First-principles data

Formula; Symmetry; System; Theory; Remark; Result
RbGa3; I-4m2, No. 119; +2.4% (100) biaxial strain, out-of-plane dimension fixed; DFT (PBE); -; "energy difference ΔE with respect to the unstrained lattice 5.811 meV/atom; average in-plane stress (tensile positive) 1.460 GPa"
Fe13Mn3; P4/mmm, No. 123; biaxial ε_∥ = +1.5%, (001) plane; MEAM (force field); -; "energy difference ΔE with respect to the unstrained lattice 3.538 meV/atom; average in-plane stress (tensile positive) 3.198 GPa"
ordered CdS0.25Se0.75; Cm, No. 8; +3% strain along the [010] axis, no transverse cell relaxation; Stillinger-Weber (force field); -; "energy difference ΔE with respect to the unstrained lattice 7.392 meV/atom; uniaxial stress (tension positive) 2.867 GPa"
Na2CoAlO4; C2/m, No. 12; uniaxially strained by -2.4% along [001]; DFT (PBEsol); -; "energy difference ΔE with respect to the unstrained lattice 5.226 meV/atom; uniaxial stress (tension positive) -7.185 GPa"
ordered Sn0.5Ge0.5O2; P21/c, No. 14; +1.5% (100) biaxial strain, out-of-plane dimension fixed; DFT (PBE); doubtful; energy difference ΔE with respect to the unstrained lattice 5.311 meV/atom
Si2N2O; Cmc21; +1% uniaxial strain along [001]; DFT (PBE); -; "energy difference ΔE with respect to the unstrained lattice 1.082 meV/atom; uniaxial stress (tension positive) 3.045 GPa"
PdNi3Ge2Si2; Pm, No. 6; biaxial ε_∥ = -1.5%, (010) plane; MACE-MPA-0 (machine-learned potential); -; "energy difference ΔE with respect to the unstrained lattice 2.171 meV/atom; average in-plane stress (tensile positive) -1.685 GPa"
IrPtSi2; Pmn21, No. 31; strained +4.5% in shear between [010] and [100]; SevenNet-l3i5 (machine-learned potential); -; "energy difference ΔE with respect to the unstrained lattice 1.221 meV/atom; shear component of the stress tensor 0.874 GPa"
Na2Zn2CSe; P4mm, No. 99; +3% strain along the [110] axis, no transverse cell relaxation; DFT (PBEsol); -; "energy difference ΔE with respect to the unstrained lattice 4.392 meV/atom; uniaxial stress (tension positive) 2.678 GPa"
Pb2SnSeTe2; Imm2, No. 44; biaxial ε_∥ = -0.8%, (010) plane; CHGNet 0.3.0 (machine-learned potential); -; "energy difference ΔE with respect to the unstrained lattice 0.542 meV/atom; average in-plane stress (tensile positive) -0.312 GPa"
SiO2; P6222, No. 180; +3% (0001) biaxial strain, out-of-plane dimension fixed; non-SCC DFTB (tight binding); -; "energy difference ΔE with respect to the unstrained lattice 21.66 meV/atom; average in-plane stress (tensile positive) 8.527 GPa"
GeSi2N4; Pm, No. 6; uniaxially strained by +1% along [010]; PET-OMat-S (machine-learned potential); -; "energy difference ΔE with respect to the unstrained lattice 1.478 meV/atom; uniaxial stress (tension positive) 4.171 GPa"
ZrSe2; -; 2D form, uniaxial ε = -2.4% along the shortest lattice translation; GFN1-xTB (tight binding); -; "energy difference ΔE with respect to the unstrained lattice 3.669 meV/atom; σ_2D (uniaxial, tensile positive) -1.131 N/m"
KCd4P3; R-3m, No. 166; biaxial ε_∥ = +3%, (0001) plane; DFT (r2SCAN); -; "energy difference ΔE with respect to the unstrained lattice 15.08 meV/atom; average in-plane stress (tensile positive) 3.099 GPa"
Sr2H2ClBr; P4mm, No. 99; strained +2.25% in shear between [110] and [001]; DFT (PBEsol); -; "energy difference ΔE with respect to the unstrained lattice 0.724 meV/atom; shear component of the stress tensor 0.586 GPa"
Ca2Mg4AsBi3; Cm; -2.4% uniaxial strain along [001]; MACE-MPA-0 (machine-learned potential); -; "energy difference ΔE with respect to the unstrained lattice 2.812 meV/atom; uniaxial stress (tension positive) -1.305 GPa"
B6P; R-3m, No. 166; biaxial ε_∥ = -2%, (10-10) plane; CHGNet 0.3.0 (machine-learned potential); -; "energy difference ΔE with respect to the unstrained lattice 5.132 meV/atom; average in-plane stress (tensile positive) -4.820 GPa"
Bi6Te5Se; P3m1, No. 156; biaxial ε_∥ = -2%, (0001) plane; PET-OMAD-S+D3(BJ) (machine-learned potential); -; "energy difference ΔE with respect to the unstrained lattice 3.359 meV/atom; average in-plane stress (tensile positive) -0.887 GPa"
CdMnSSe; Cm, No. 8; biaxial ε_∥ = -1.5%, (001) plane; SevenNet-0 (machine-learned potential); -; "energy difference ΔE with respect to the unstrained lattice 1.892 meV/atom; average in-plane stress (tensile positive) -0.779 GPa"
CoZnTe2; P3m1; -0.75% biaxial strain in the (11-20) plane; MACE-MPA-0 (machine-learned potential); -; "energy difference ΔE with respect to the unstrained lattice 0.608 meV/atom; average in-plane stress (tensile positive) -0.489 GPa"
Bi4Te2Se; R-3m; +1.6% uniaxial strain along [1-100]; PET-OMAD-S+D3(BJ) (machine-learned potential); -; "energy difference ΔE with respect to the unstrained lattice 0.356 meV/atom; uniaxial stress (tension positive) 0.316 GPa"
TiCo; Pm-3m; +1.5% biaxial strain in the (001) plane; PET-OMat-S (machine-learned potential); -; "energy difference ΔE with respect to the unstrained lattice 4.600 meV/atom; average in-plane stress (tensile positive) 3.645 GPa"
NbAs; I41md, No. 109; biaxial ε_∥ = -1%, (110) plane; PET-OMat-S (machine-learned potential); -; "energy difference ΔE with respect to the unstrained lattice 4.356 meV/atom; average in-plane stress (tensile positive) -3.911 GPa"
GeSb2SeTe3; -; 2D form, uniaxial ε = -1% along the shortest lattice translation; CHGNet 0.3.0 (machine-learned potential); -; "energy difference ΔE with respect to the unstrained lattice 0.094 meV/atom; σ_2D (uniaxial, tensile positive) -0.142 N/m"
Ba2HfZrO6; Fm-3m, No. 225; biaxial ε_∥ = -1%, (001) plane; PET-OMat-S (machine-learned potential); -; "energy difference ΔE with respect to the unstrained lattice 3.223 meV/atom; average in-plane stress (tensile positive) -3.514 GPa"
GeSi3O8; Immm; -4.5% uniaxial strain along [010], other dimensions held; DFT (PBEsol); doubtful; energy difference ΔE with respect to the unstrained lattice 34.99 meV/atom
TiMoCo4; F-43m; +0.5% uniaxial strain along [111]; EAM (force field); -; "energy difference ΔE with respect to the unstrained lattice 0.212 meV/atom; uniaxial stress (tension positive) 1.043 GPa"
ordered Cd0.2Zn0.8Se; I-4m2, No. 119; -3% strain along the [001] axis, no transverse cell relaxation; Stillinger-Weber (force field); -; "energy difference ΔE with respect to the unstrained lattice 6.143 meV/atom; uniaxial stress (tension positive) -2.824 GPa"
Ge3N4; P31c; +3.6% uniaxial strain along [0001]; SevenNet-0 (machine-learned potential); -; "energy difference ΔE with respect to the unstrained lattice 11.34 meV/atom; uniaxial stress (tension positive) 7.815 GPa"
HfCoSi; F-43m, No. 216; biaxial ε_∥ = -2.25%, (110) plane; PET-OMat-S (machine-learned potential); -; "energy difference ΔE with respect to the unstrained lattice 11.76 meV/atom; average in-plane stress (tensile positive) -5.327 GPa"
Ca2Mg2OF6; Pmmn, No. 59; biaxial ε_∥ = -2%, (001) plane; MACE-MPA-0 (machine-learned potential); -; "energy difference ΔE with respect to the unstrained lattice 4.971 meV/atom; average in-plane stress (tensile positive) -3.171 GPa"
beta-Pt2Si; -; biaxial ε_∥ = +2.4%, (0001) plane; MACE-MPA-0 (machine-learned potential); -; "energy difference ΔE with respect to the unstrained lattice 12.13 meV/atom; average in-plane stress (tensile positive) 5.178 GPa"